Computed values

crystal & space group & system & method & calculated band gap [eV] \\
\hline
ordered Ga0.5Al0.5As & P3m1 & uniaxial strain ε = +2.4% along [0001] & PBE0 & 2.1 \\